DFT results

MACE-MPA-0 (machine-learned potential) gives tetragonal HfAg$_{2}$Au (space group I4/mmm) (constrained to the TiAg$_{2}$Au lattice) (remark: without LO-TO splitting) a highest optical phonon frequency at Γ of 174 1/cm.